Calculated properties

1. bare W(110), reaction Hf(NMe2)4 → Hf(NMe2)3* + NMe2* (Hf(NMe2)4 = tetrakis(dimethylamido)hafnium) at a full inhibitor layer of imidazole (bound by imidazole → C3H3N2* + ½ H2; 6.1 per nm²), less one molecule per cell,, 1.48 nm² cell: r2SCAN+rVV10 (remark: not checked against measurements; the inhibitors move aside, over an unknown barrier) transition-state level, with the zero of energy at the separated reactants 1.19 eV, activation energy E_a referenced to the adsorbed state 2.39 eV, ΔE_TS, inhibited minus uninhibited surface, each at its best site 4.77 eV, energy of the adsorbed products relative to the separated reactants 0.86 eV
2. methylated amorphous SiO2 (a model of SiOCH), with 2.8 Si-CH3 and 1.4 OH per nm², carrying the product of O-H* + Mo(PhEt)2 → O-Mo(PhEt)(PhEt·H)*, reaction Mo(PhEt)(PhEt·H)* + H2 → MoH(PhEt)(PhEt·H)* + H* (with that H on an atom that held the fragment), 1.45 nm² cell: rev-vdW-DF2//r2SCAN+rVV10 (remark: not checked against measurements; a lower path may exist; one patch of a glass that a learned potential made; the precursor's own reaction is doubtful; the slab may have a lower form) activation energy E_a referenced to the adsorbed state 1.12 eV, transition-state level, with the zero of energy at the separated reactants 1.04 eV
3. bare TiN(100), reaction Mo(cht)(CO)3 → Mo(cht)(CO)2* + CO* (and then CO leaves to the gas; Mo(cht)(CO)3 = tricarbonyl(cycloheptatriene)molybdenum) at a full inhibitor layer of ethanol (bound by EtOH → C2H5O* + ½ H2; 6.7 per nm²), less one molecule per cell,, 1.78 nm² cell, gas at 10 Pa: transition-state theory on optB88-vdW//r2SCAN+rVV10 (remark: not checked against measurements; from a constrained structure, not a true saddle; with estimated vibrations) activation energy of the reaction from the adsorbed state, from the local Arrhenius slope at 250 °C 1.76 eV, lg(k/s⁻¹) for the reaction starting from the adsorbed state, 250 °C -6.1, log10 k_r (reverse reaction, k_r in s⁻¹) at 250 °C 6.9, log10 of the reactive sticking probability at 250 °C -17.2
4. HfO2 (amorphous, 6.7 surface F per nm²), reaction Ru(tmm)(CO)3 → Ru(tmm)(CO)2* + CO (Ru(tmm)(CO)3 = tricarbonyl(trimethylenemethane)ruthenium), 1.19 nm² cell: rev-vdW-DF2//r2SCAN+rVV10 (remark: r2SCAN+rVV10 missed its lab check on barriers; one patch of a glass that a learned potential made; the slab has a lower form) activation energy E_a referenced to the adsorbed state 1.70 eV, transition-state level, with the zero of energy at the separated reactants 0.90 eV